DFT results

permingeatite (Cu₃SbSe₄), r2SCAN-relaxed structure; DFT (PBEsol); Fermi velocity averaged over the Fermi surface: 3.79 ×10⁵ m/s
CsCl-type MgAu, r2SCAN-relaxed structure; DFT (PBEsol); Fermi velocity averaged over the Fermi surface: 13.8 ×10⁵ m/s
BaPtSi [P213], r2SCAN structure; DFT (PBEsol); Fermi velocity averaged over the Fermi surface: 4.90 ×10⁵ m/s
BaGaGe [P6₃/mmc, hexagonal], r2SCAN-relaxed structure; LAK; Fermi velocity averaged over the Fermi surface: 4.88 ×10⁵ m/s
LaAg2Si2 [I4/mmm], r2SCAN structure; LAK; Fermi velocity averaged over the Fermi surface: 7.94 ×10⁵ m/s
CsCl-type LaTl, r2SCAN-relaxed structure; r2SCAN meta-GGA; Fermi velocity averaged over the Fermi surface: 6.31 ×10⁵ m/s
La₄C₂Cl₅ [Immm, orthorhombic], r2SCAN-optimized geometry with lattice parameters a < b < c; LAK (remark: without dispersion, so weakly bound layers or chains may lie too far apart); Fermi velocity averaged over the Fermi surface: 4.39 ×10⁵ m/s
CaRhIn [Pnma, orthorhombic], r²SCAN geometry, b < a < c setting; LAK; Fermi velocity averaged over the Fermi surface: 5.91 ×10⁵ m/s
LaPtIn [P6̄2m, hexagonal], r2SCAN-relaxed structure; HSE06 hybrid DFT; Fermi velocity averaged over the Fermi surface: 4.70 ×10⁵ m/s
ZrIrSi [Pnma, orthorhombic], r²SCAN geometry, b < a < c setting; r2SCAN meta-GGA; Fermi velocity averaged over the Fermi surface: 3.17 ×10⁵ m/s
tetragonal BaNi₂P₄, r2SCAN-relaxed structure; LAK; Fermi velocity averaged over the Fermi surface: 5.03 ×10⁵ m/s
HfPtGa [P6̄2c, hexagonal], r2SCAN-relaxed structure; r²SCAN + SOC; Fermi velocity averaged over the Fermi surface: 2.65 ×10⁵ m/s
LaRh2B2C [I4/mmm], r2SCAN structure; DFT (PBEsol); Fermi velocity averaged over the Fermi surface: 5.38 ×10⁵ m/s
Li₂BaSi [Pmmn, orthorhombic], geometry optimized at the r²SCAN level, axis convention a < c < b; HSE06 hybrid DFT (remark: its Fermi surface is small, so slight doping could change this greatly); Fermi velocity averaged over the Fermi surface: 2.50 ×10⁵ m/s
Nb5Ni4P4 [I4/m], r2SCAN structure; r²SCAN + SOC; Fermi velocity averaged over the Fermi surface: 2.74 ×10⁵ m/s
CaRh₂Ge₂ [I4/mmm, tetragonal], r2SCAN-relaxed structure; DFT (PBEsol); Fermi velocity averaged over the Fermi surface: 6.66 ×10⁵ m/s